Calculated properties

NaAs3O4I2 [Amm2], at 8 GPa | r²SCAN+D3(BJ) | volume: 15.3 Å3/atom
intermetallic Ba2PdAu3Ga4 [P-4m2] | r²SCAN+SOC | volume: 22.3 Å3/atom
BaCaMnO4 (barium calcium manganese oxide) [I4mm] | r²SCAN | volume: 13.2 Å3/atom
SnGaBr5 (tin gallium bromide) [Immm] | SevenNet-l3i5 (machine-learned potential) | volume: 35.3 Å3/atom
intermetallic Ta3Ni4 [I4/mmm], (110)-plane biaxial strain: +0.8% | EAM (force field) (remark: doubtful: it relaxed to a cell whose proportions differ from the given one's by over 8%) | volume: 13.7 Å3/atom
Ir1 P1 Te1 [Pmn21] | r²SCAN | volume: 19.3 Å3/atom
Ru2BiO6 (ruthenium bismuth oxide) [P-31m], (0001)-plane biaxial strain: +1% | SevenNet-0 (machine-learned potential) | volume: 12.9 Å3/atom
MnNi2InN (manganese nickel indium nitride) [P4/mmm] | GGA-PBEsol (remark: doubtful) | volume: 11.4 Å3/atom
Ag1 Sb1 Se1 [Pnma], uniaxial strain ∥ [001]: +1.6% | PET-OMat-S (machine-learned potential) | volume: 30.2 Å3/atom
Ti2Ag2ZnF14 (titanium silver zinc fluoride) [C2/m] | SevenNet-l3i5 (machine-learned potential) | volume: 14.0 Å3/atom
B1 In5 P4 Sb2 [Pm] | BEEF-vdW | volume: 26.8 Å3/atom
In2AlGa3Se6 [P1], Cm order | rev-vdW-DF2 | volume: 26.5 Å3/atom